First-principles data

| formula | symmetry | system | method | remark | result |
|---|---|---|---|---|---|
| interface model of monoclinic HfO2(001) on a-SiO2 | - | O atom (bonded to 1 Si at 1.66 Å and 1 Hf at 1.98 Å with an angle of 104°; 2.1 Å from the defect's centre; 0.7 Å into the amorphous SiO2 from the interface) at interstitial H (charge -1; 2.3 Å into the amorphous SiO2 from the interface) in a stack | r2SCAN ΔSCF on HSE06 geometries | atoms' shifts narrowly missed their lab check; one small model of the interface; includes a wider rearrangement of the stack; atoms move off their sites; includes this model's interface dipole | ΔEB(O 1s) relative to the average inside defect-free monoclinic HfO2 -1.44 eV |
| methylated amorphous SiO2 (a model of SiOCH), with 2.8 Si-CH3 and 1.4 OH per nm² | - | reaction O-H* + SiH4 → O-SiH3* + H2, 1.45 nm² cell, gas at 10 Pa | transition-state theory on ωB97M-V//r2SCAN+rVV10 | not checked against measurements; one patch of a glass that a learned potential made; the slab may have a lower form | log10 of the desorption rate constant of the gaseous product in s⁻¹ at 250 °C 12.2 |
| amorphous InGaZnO_x (In/Ga/Zn molar ratio 5/1/3) | - | O atom (bonded to 3 In and 1 Zn; 2.67 Å from the defect) at an O vacancy holding two H (charge 0; as two H on metals; the missing O was bonded to 3 In and 1 Zn; nearest metals In at 1.9 Å, In at 2.5 Å, In at 2.5 Å, Zn at 2.6 Å and In at 3.6 Å) | LAK on r2SCAN geometries | such values missed their lab check; a learned potential made the glass | ¹⁷O quadrupole coupling constant (C_Q) -2.95 MHz |
| Al atom at the [1-100]-axis symmetric tilt grain boundary on the (11-21) plane of hcp Ru | - | Ru substitutional site, 3.2 Å off the boundary plane, 1 solute/0.84 nm² | r2SCAN | this method missed its lab check | solute binding energy relative to a substitutional site in bulk Ru, negative if bound -0.11 eV |
| hydroxylated (-111) surface of monoclinic ZrO2, with 4.5 bridging OH groups per nm² | - | MoO2Cl2 adsorbed on a full inhibitor layer of aniline (bound by aniline + OH* → C6H6N* + H2O; 2.3 per nm²), less one molecule per cell,, supercell area of 1.33 nm² | optB88-vdW//r2SCAN+rVV10 | not checked against measurements; includes a rearrangement of the surface | energy change on adsorption of the intact molecule (negative if bound) -2.04 eV |
| aqueous Si–N bond cleavage by F⁻ at a Si(NH2)-NH corner site of the Si4(NH)6 cage model of silicon nitride (other corners H-terminated) | - | 3 additional explicit water molecules, 1 M etchant, associative mechanism | ωB97M-V/C-PCM//B3LYP-D4 | this method missed its lab check; ωB97M-V's Si-N barriers are far below those from measured etch rates | ΔG‡ at 25 °C (maximum rise in G from the reactants or any prior minimum) 59.3 kJ/mol; log10 of the pseudo-first-order Eyring rate constant per bond in s⁻¹ at 25 °C and 1 mol/L etchant 2.4 |
| Al-substituting P at the [001] symmetric tilt Σ5 (310) grain boundary in CsCl-type RhAl | - | 0.84 nm² per solute atom | r2SCAN | not checked against measurements; the solute relaxes over 1 Å off that site | segregation energy at the most stable site, relative to a substitutional site in bulk RhAl (negative = favorable segregation) -1.66 eV |
| monoclinic HfO2 | P21/c | C on O's site next to interstitial H, charge -1, on the O site with 4 Hf at 2.14 to 2.25 Å, atom: O with 4 Hf at 2.12 to 2.33 Å and 1 C at 2.65 Å, 2.6 Å from the defect | PBEsol ΔSCF on r2SCAN geometries | such values missed their lab check | O 1s binding energy shift with respect to the corresponding site in the pristine bulk -0.43 eV; O 1s XPS chemical shift vs. the mean of all oxygen sites in the defect-free crystal -0.19 eV |
| diamond cubic Si | Fd-3m, No. 227 | interstitial Nb, lowest formation energy configuration for each q | r2SCAN | - | principal value of the isotropic elastic dipole tensor, P, for q = -1 and EF = E_VBM (positive = expansive) 2.9 eV |
| 5-atom tungsten nucleus on the surface of monolayer MoTe2 | - | putative global minimum, unreacted with the surface | rev-vdW-DF2 | the same calculation in r2SCAN+rVV10 missed its lab check | ΔE per atom relative to bulk metal 3.41 eV; average binding energy per atom of the supported cluster, free-atom reference (positive = bound) 5.32 eV |
| the reaction CH3CHCHC* → CH2CHCHC* + H* on Si-terminated tetragonal WSi2(112) | - | - | harmonic transition-state theory on rev-vdW-DF2 | this method missed its lab check on barriers | log₁₀ of the forward rate constant kf (s⁻¹) at 200 °C 1.6; log₁₀ of the forward rate constant kf (s⁻¹) at 300 °C 3.6; log₁₀ of the forward rate constant kf (s⁻¹) at 400 °C 5.0 |
| elementary step CH3CH2CH2C* + * → CH3CH2CHC* + H* on Co(0001) | - | - | r2SCAN+rVV10//rev-vdW-DF2 | not checked against measurements | surface reaction energy ΔE, each adsorbate in its own cell -0.14 eV |
| the first transition state in the aqueous cleavage of the Si-O bond of Si(OH)3-OSi(OH)3 (a cluster model of SiO2) by water | - | 1 further explicit water, in pure water, associative path; at this point: Si-O forms | B3LYP-D4/C-PCM | - | Si-O bond distance (bond to the leaving group) 1.643 Å; imag. freq. (abs. value) 137 cm-1; length of the forming Si–O bond 2.290 Å; angle between the incoming and leaving groups at the reaction center 79 deg |
| W at the coincidence interface of Ru(0001) with N-terminated wurtzite AlN(000-1) | - | substituting on the most open Ru site, one solute atom per 0.76 nm², matched at 4:3 surface cells, rotated by 30°, AlN strained by 0.5% and 0.5% | r2SCAN | not checked against measurements; an idealized interface, with no sites tried inside the AlN | solute binding energy relative to a substitutional site in bulk Ru, negative if bound -0.46 eV |
| reaction Pt(PF3)4(g) + 2 SiH3Cl(g) → PtSi(s) + 4 PF3(g) + SiCl2(g) + 3 H2(g) | - | - | rev-vdW-DF2 | this method missed its lab check, putting depositions too far uphill | ΔE_rxn (electronic) 1.47 eV; reaction free energy at 200 °C with each gas at 1 bar -2.30 eV; reaction free energy at 300 °C with each gas at 1 bar -3.00 eV; reaction free energy at 400 °C with each gas at 1 bar -3.69 eV |
| a-Si2N2O | - | one Ar atom, at the bottleneck of one cell, ring of 6 Si, 5 N and 1 O atoms, centered 1.82 Å from the nearest atom of the unperturbed glass, shortest contact Ar–N 2.39 Å | transition-state theory on r2SCAN+rVV10 | not checked against measurements; a learned potential made the glass; uncertain by an order of magnitude or more; a real film may be far more permeable | base-10 logarithm of the gas permeability of that cell in mol/(m·s·Pa) at 25 °C in the dilute limit -92.2; base-10 logarithm of the gas permeability of that cell in mol/(m·s·Pa) at 200 °C in the dilute limit -63.4; base-10 logarithm of the gas permeability of that cell in mol/(m·s·Pa) at 400 °C in the dilute limit -48.9; base-10 logarithm of the gas permeability of that cell in mol/(m·s·Pa) at 900 °C in the dilute limit -34.2 |
| otherwise H-terminated GaN(0001) with one Mg atom substituted at the nearest equivalent top-layer site not bonded to the reaction site | - | reaction CH3* + H* → CH4(g) (recombinative desorption) at two neighbouring top atoms (Ga-CH3 and Ga-H), H adatoms at 0.75 per surface atom, 1.05 nm² cell | r2SCAN+rVV10 | other bonds change too; the surface rearranged as it relaxed | ΔZPE‡ -0.14 eV; change in the reaction energy on including ZPE, with the products fully separated 0.04 eV |
| Sn on Mo's site beside a vacancy of S in free-standing monolayer 2H-MoS2 | - | - | HSE06 | the spin is unsure; may be a broken-symmetry spin state; such sites, shapes and spins missed their lab check | total spin moment, charge state 0 0.0 μ_B |
| Ti2N | P42/mnm, No. 136 | diffusion of interstitial F, along the slowest direction, in the (001) plane | PBEsol + harmonic transition-state theory on rescaled r2SCAN geometries and vibrations | not checked against measurements | base-10 logarithm of the diffusivity D (m²/s) at 100 °C -38.4; base-10 logarithm of the diffusivity D (m²/s) at 400 °C -24.5; base-10 logarithm of the diffusivity D (m²/s) at 800 °C -18.1; Arrhenius activation energy Ea of diffusion at 400 °C 2.29 eV; log10 D0 (D0 in m²/s, T = 400 °C) -7.4 |
| gaseous AsMe3 | - | name: trimethylarsine | CCSD(T)//ωB97X-D3(BJ) | - | vertical ionisation energy (VIE) 8.67 eV; adiabatic IE 8.02 eV |
| amorphous In-Zn oxide (In:Zn = 1:1) | - | In atom (neighbours O at 2.14, 2.15, 2.21, 2.24, 2.28 and 2.31 Å; nearest metal Zn at 3.14 Å; 2.59 Å from the defect) at interstitial H (charge +1; as a hydroxyl; nearest metals Zn at 2.5 Å, In at 2.6 Å, In at 2.6 Å, Zn at 2.6 Å and Zn at 2.9 Å) | HSE06 on r2SCAN geometries | such values missed their lab check, which had only other elements; a learned potential made the glass; includes a lasting rearrangement of the glass; the sign means little, as η is near 1 | QCC C_Q for In-115 181 MHz; η (EFG) 0.93 |
| gas-phase reaction MoF6 + cyclo[CH2SiH2CH2SiH2] → Mo(CH2SiH2CH2SiH2F)F5 | - | second reactant: a molecular model of a carbosilane ring of two Si; surface modeled: a low-k organosilicate | PBE0-D3(BJ)//ωB97X-D3(BJ) | not checked against measurements | activation enthalpy at 298 K relative to the separated reactants on the singlet surface 125.8 kJ/mol |
| isolated system of one neutral cadmium atom and one neutral bismuth atom | - | lowest-energy electronic solution found, vs. two non-interacting atoms | scalar-relativistic r2SCAN | not checked against measurements; lacks spin-orbit coupling, which matters here | V(r = 1.2 Å) 146.2 eV; V(r = 1.3 Å) 95.40 eV; V(r = 1.4 Å) 62.25 eV; V(r = 1.5 Å) 40.84 eV; V(r = 1.6 Å) 26.88 eV; V(r = 1.8 Å) 11.65 eV |
| (0001)-oriented β-Si3N4 with 6.0 NH2 and 6.0 NH surface species per nm² | - | loss peak (mostly the scissor of NH2 bonded to Si) in the infrared difference spectrum (after less before, reacting groups only, field normal to the surface, 20 cm-1 line width) of the step N-HfCl3* + NH3 → N-HfCl2(NH2)* + HCl (earlier: HfCl4 binds at N-H and loses Cl as HCl), simulation cell of 1.5 nm² | r2SCAN+rVV10 | not checked against measurements; the product may have lower forms | magnitude of the negative IR difference peak per cell, as the intensity of one line of equal height 22 km/mol |
| polar orthorhombic (Pca21) ZrO2 with Ca on 3.12% of the cation sites, compensating vacancies on 1.56% of the O sites and uncompensated vacancies on 1.56% of the O sites | - | stress-free, one quasi-random Zr31CaO62 cell | LDA | not checked against measurements | unit-cell parameter a 5.209 Å; b-axis lattice parameter 5.016 Å; lattice constant c 5.045 Å |
| COH* → OH* + C* on Al-terminated Al3Ta(110) | - | - | r2SCAN+rVV10//rev-vdW-DF2 | not checked against measurements | surface reaction energy ΔE, each adsorbate in its own cell -1.39 eV |
| C dangling bond (backed by three Si, a C adatom on the hollow site) near the interface of SiO2 on the polar faces of 4H-SiC (model 4) | - | 0.4 Å into the a-SiO2 from interface 1, (0001) Si face of 4H-SiC in contact with SiO2 | r2SCAN | one site in one model; the same calculation in HSE06 missed its lab check | thermodynamic transition level ε(0/-1) relative to the 4H-SiC valence band maximum 1.69 eV |
| the gas-phase protolysis RuCp2 + HI → RuCpI + CpH | - | - | ωB97X-D3(BJ) | - | d(Ru–I) of the new bond in the first product 2.55 Å; Mayer bond order (MBO) of the newly formed Ru–I bond in the first product 0.98; first product's Hirshfeld charge on ruthenium 0.28 e; r(H–C) for the bond formed in the second product 1.11 Å; MBO(H–C) for the new bond in the second product 0.92 |
| aqueous half-reaction [MoOF4(H2O)] + H⁺ + e⁻ ⇌ [MoOF3(HF)(H2O)] | - | - | r2SCAN-D4/SMD//B3LYP-D4 with no outer waters | the same calculation in ωB97M-V/SMD missed its lab check; the method's mean absolute error on like measurements is 0.26 V | standard half-cell reduction potential versus SHE -0.17 V |
| gas-phase reaction Hf(NCO)(NMe2)3 → Hf(NMe2)3 + NCO | - | - | r2SCAN-D4//PBE0-D3(BJ) | not checked against measurements | bond dissociation energy at 298 K (as an enthalpy) 534.4 kJ/mol |
| gaseous GaBr3(SMe2)⁺ | - | doublet, cation of: tribromo(dimethyl sulfide)gallium | ωB97X-D3(BJ) | - | most positive spin population of an individual bromine atom from Hirshfeld analysis 0.49; Hirshfeld spin population on the dimethyl sulfide ligand 0.00 |
| bare W(100) | - | one impact of a neutral 25 eV He atom, incident along the normal, on a line that passes 1.19 Å from W at the top and 1.11 Å from W 1.5 Å below the top, slab at 0 K, depths below the host's highest atom, negative above it | r2SCAN molecular dynamics | one trajectory, not a mean | total kinetic energy of the slab atoms after 0.4 fs 0.00 eV; total kinetic energy of the slab atoms after 2.2 fs 0.00 eV; total kinetic energy of the slab atoms after 4.1 fs 0.00 eV; total kinetic energy of the slab atoms after 6 fs 0.00 eV; total kinetic energy of the slab atoms after 8 fs 0.01 eV; total kinetic energy of the slab atoms after 10.2 fs 0.09 eV |